Simulation summary

Y$_2$C electride / LDA / lowest optical phonon at the zone centre (negative if imaginary): 137.7 cm⁻¹
AlB2-type CaSi$_2$ (space group P6/mmm) / PBEsol+U / lowest optical phonon at the zone centre (negative if imaginary): 50.10 cm⁻¹
orthorhombic WB, uniaxial strain ∥ [010]: +2.4%, transverse dimensions constant / PET-OMat-S (machine-learned potential) / lowest optical phonon at the zone centre (negative if imaginary): 140.5 cm⁻¹
gamma-InSe (space group R3m), strained +2.25% in shear between [1-100] and [11-20] / PET-OMat-S+D3(BJ) (machine-learned potential) / lowest optical phonon at the zone centre (negative if imaginary): 32.31 cm⁻¹
SrLaIr (space group Cmcm) / HSE06 / lowest optical phonon at the zone centre (negative if imaginary): 25.74 cm⁻¹
Ga$_2$AlSb$_2$As (space group Imm2) / PET-OMat-S (machine-learned potential) / lowest optical phonon at the zone centre (negative if imaginary): 56.84 cm⁻¹ / mean lattice thermal conductivity at 300 K: 20.51 W/(m K) / mean lattice thermal conductivity at 300 K with a single isotope of each element: 20.81 W/(m K)
Cd$_3$Zn$_3$SeTe$_5$ (space group P3m1) / PBEsol / lowest optical phonon at the zone centre (negative if imaginary): 20.17 cm⁻¹
AuS$_2$Cl (space group C222$_1$) / r2SCAN+D3(BJ) / lowest optical phonon at the zone centre (negative if imaginary): 48.88 cm⁻¹
TiNbCN (space group Pmma) / PBEsol / lowest optical phonon at the zone centre (negative if imaginary): 188.1 cm⁻¹ / electron-phonon coupling constant λ: 0.422 / electrons' mean free path at 300 K: 6.783 nm
Hf$_3$CN$_2$ (space group Immm) / PBEsol / lowest optical phonon at the zone centre (negative if imaginary): 136.7 cm⁻¹
ordered Cd$_{0.4}$Zn$_{0.6}$O (space group Cm), -2.4% uniaxial strain parallel to [100] / PBEsol / lowest optical phonon at the zone centre (negative if imaginary): 50.81 cm⁻¹
MoFe$_2$Ni (space group P4/mmm), 2.5 GPa / r2SCAN (remark: doubtful) / lowest optical phonon at the zone centre (negative if imaginary): 173.4 cm⁻¹
Mg2Pd2Al (space group Immm) / PBEsol / lowest optical phonon at the zone centre (negative if imaginary): 83.51 cm⁻¹
TiMoNiAu (space group P4mm) / PBEsol / lowest optical phonon at the zone centre (negative if imaginary): 114.1 cm⁻¹
Pb$_2$MgSSe$_2$ (space group Imm2) / PBEsol / lowest optical phonon at the zone centre (negative if imaginary): 39.97 cm⁻¹
AsSbOS$_2$ (space group P4/nmm) / HSE06+D3(BJ) / lowest optical phonon at the zone centre (negative if imaginary): -247.7 cm⁻¹